With WC, we obtain for AlMo2 (space group I4/mmm, #139) a DOS within ~0.2 eV of EF of 0.823 states/eV per atom and a mean Fermi speed of 3.314 10⁵ m/s.
Calculations on Mg3O2Te (space group P-3m1, #164) with revPBE yield a DOS within ~0.2 eV of EF of 0.177 states/eV per atom.
Calculations on AsGaInN (space group R3m, #160) with rVV10 yield a DOS within ~0.2 eV of EF of 0.242 states/eV per atom and a mean Fermi speed of 8.442 10⁵ m/s.
With LDA, we obtain for rock-salt hafnium mononitride a DOS within ~0.2 eV of EF of 0.293 states/eV per atom and a mean Fermi speed of 11.22 10⁵ m/s.
With PBE+D3(BJ), we obtain for ZnGeN2 (space group P-6m2) (on the lattice of ZnSiN2) a DOS within ~0.2 eV of EF of 0.274 states/eV per atom and a mean Fermi speed of 4.250 10⁵ m/s.
With PBE, we obtain for Al3Cu (space group P4/mmm, #123) a DOS within ~0.2 eV of EF of 0.342 states/eV per atom and a mean Fermi speed of 9.930 10⁵ m/s.
With PBEsol, we obtain for ditantalum silicide (space group I4/mcm, #140) a DOS within ~0.2 eV of EF of 0.550 states/eV per atom, an orientationally averaged unscreened plasma frequency of 3.373 eV, a ħω_p,ab of 3.105 eV, a Drude ħω_p (c-axis component) of 3.854 eV, a direction-averaged ρλ of 18.20 10⁻¹⁶ Ω m² and a ρλ figure of merit for basal-plane transport of 19.46 10⁻¹⁶ Ω m².
Calculations on F6KRb2V (space group Fm-3m, #225) with PBEsol yield a DOS within ~0.2 eV of EF of 0.755 states/eV per atom, a near-EF spin polarization of 100 % and a maximum local spin moment of 1.842 Bohr magnetons.
Calculations on ordered Sn0.375Si0.625 (space group P3m1, #156) with PBE yield a DOS within ~0.2 eV of EF of 0.228 states/eV per atom.
With LDA (VWN), we obtain for nickel disilicide (space group Fm-3m, #225) a DOS within ~0.2 eV of EF of 0.292 states/eV per atom and a mean Fermi speed of 6.669 10⁵ m/s.
With revPBE, we obtain for CHf3N2 (space group I4/mmm, #139) a DOS within ~0.2 eV of EF of 0.238 states/eV per atom.
Calculations on Ag5AuIn2 (space group C222) (+1.6% uniaxial strain along [010]) with LAK (remark: doubtful: the k-mesh, or the interpolation on it, may be too coarse) yield a DOS within ~0.2 eV of EF of 0.275 states/eV per atom.